Simulation summary

hexagonal InGaO3 (space group P63/mmc), +2.25% shear strain between [1-100] and [0001] | PBEsol | energy relative to the unstrained cell 1.686 meV/atom | shear stress 2.077 GPa
LuNi4Ga2Al (space group R-3m), -1% biaxial strain in the (10-10) plane | MACE-MPA-0 (machine-learned potential) | energy relative to the unstrained cell 0.900 meV/atom | mean in-plane stress, positive in tension -1.034 GPa
CaPdBN (space group P4/nmm), +3% biaxial strain in the (110) plane, other dimensions held | rMS-RPBEl (remark: doubtful) | energy relative to the unstrained cell 21.39 meV/atom
Ni2CoGaO6 (space group R3), +1% biaxial strain in the (0001) plane | MACE-MPA-0 (machine-learned potential) | energy relative to the unstrained cell 1.811 meV/atom | mean in-plane stress, positive in tension 2.990 GPa
Al<sub>2</sub>Ga<sub>2</sub>NP<sub>3</sub> (space group P3m1, no. 156), +3% uniaxial strain along [0001] | MACE-MPA-0 (machine-learned potential) | energy relative to the unstrained cell 8.134 meV/atom | uniaxial stress, positive in tension 4.690 GPa
Cd<sub>3</sub>S<sub>2</sub>Te (space group Cm, no. 8), +4.5% biaxial strain in the (001) plane | PBEsol (remark: doubtful: two programs disagree under PBEsol) | energy relative to the unstrained cell 27.97 meV/atom
ordered Cd<sub>0.2</sub>Zn<sub>0.8</sub>Se<sub>0.8</sub>Te<sub>0.2</sub> (space group R3m, no. 160), +2% biaxial strain in the (0001) plane, other dimensions held | r2SCAN | energy relative to the unstrained cell 7.471 meV/atom | mean in-plane stress, positive in tension 2.411 GPa
Mn4Ru8SbAs3 (space group Pm-3m), -0.75% uniaxial strain along [001] | PET-OMat-S (machine-learned potential) | energy relative to the unstrained cell 0.430 meV/atom | uniaxial stress, positive in tension -1.327 GPa